DFT (r2SCAN) gives CaLa<sub>2</sub>Sc [P4/mmm] an average interband dielectric loss factor ε″ over the 800–2500 nm band of 34.
DFT (r2SCAN) gives Pd4Cu2Ag [R-3m] an average interband dielectric loss factor ε″ over the 800–2500 nm band of 30.
DFT (r2SCAN) gives SrCu<sub>9</sub>Si<sub>4</sub> [I4/mcm] an average interband dielectric loss factor ε″ over the 800–2500 nm band of 40.
DFT (r2SCAN) predicts that CoNiSi<sub>4</sub> [P4/mmm] has an average interband dielectric loss factor ε″ over the 800–2500 nm band of 12.
DFT (r2SCAN) predicts that Sr<sub>2</sub>Pt<sub>5</sub>Au<sub>5</sub> [Pmmm] has an average interband dielectric loss factor ε″ over the 800–2500 nm band of 27.
DFT (r2SCAN) gives PdPtCuIn [I-4m2] an average interband dielectric loss factor ε″ over the 800–2500 nm band of 18.
DFT (r2SCAN) predicts that PdAg6Au [P-6m2] has an average interband dielectric loss factor ε″ over the 800–2500 nm band of 27.
DFT (r2SCAN) gives La2Ni4In3 [Cmce] an average interband dielectric loss factor ε″ over the 800–2500 nm band of 36.
DFT (r2SCAN) gives Pt2Cu3Au3 [Immm] an average interband dielectric loss factor ε″ over the 800–2500 nm band of 32.
DFT (r2SCAN) gives LaRu [Pnma] an average interband dielectric loss factor ε″ over the 800–2500 nm band of 39.
DFT (r2SCAN) predicts that YPt<sub>2</sub>B<sub>2</sub> [C2/c] has an average interband dielectric loss factor ε″ over the 800–2500 nm band of 28.
DFT (r2SCAN) gives TiRhAs [P-62m] an average interband dielectric loss factor ε″ over the 800–2500 nm band of 42.
DFT (r2SCAN) gives CaPt<sub>2</sub>Ge<sub>2</sub> [C2/m] an average interband dielectric loss factor ε″ over the 800–2500 nm band of 20.
DFT (r2SCAN) gives Co3NiSi4 [R3] an average interband dielectric loss factor ε″ over the 800–2500 nm band of 14.
DFT (r2SCAN) gives NiCu3 [P2/m] an average interband dielectric loss factor ε″ over the 800–2500 nm band of 31.
DFT (r2SCAN) predicts that PdAuAl [P-62m] has an average interband dielectric loss factor ε″ over the 800–2500 nm band of 21.
DFT (r2SCAN) predicts that ZrTiSbP [P-6m2] has an average interband dielectric loss factor ε″ over the 800–2500 nm band of 34.
DFT (r2SCAN) predicts that LaIr<sub>2</sub>Ga<sub>2</sub> [P4/nmm] has an average interband dielectric loss factor ε″ over the 800–2500 nm band of 30.
DFT (r2SCAN) gives Y<sub>2</sub>Sc<sub>2</sub>Ge<sub>2</sub>O [I4/mmm] an average interband dielectric loss factor ε″ over the 800–2500 nm band of 18.
DFT (r2SCAN) gives tetragonal BaNi<sub>2</sub>As<sub>2</sub> [I4/mmm] an average interband dielectric loss factor ε″ over the 800–2500 nm band of 16.
DFT (r2SCAN) predicts that Cu<sub>7</sub>Ag<sub>2</sub> [I4/mmm] has an average interband dielectric loss factor ε″ over the 800–2500 nm band of 7.0.
DFT (r2SCAN) gives Zr<sub>3</sub>Co<sub>3</sub>Ga [Cmcm] an average interband dielectric loss factor ε″ over the 800–2500 nm band of 46.
DFT (r2SCAN) gives SrLa2Ru [R3m] an average interband dielectric loss factor ε″ over the 800–2500 nm band of 28.
DFT (r2SCAN) gives BaMgCuGe<sub>2</sub> [I-4m2] an average interband dielectric loss factor ε″ over the 800–2500 nm band of 14.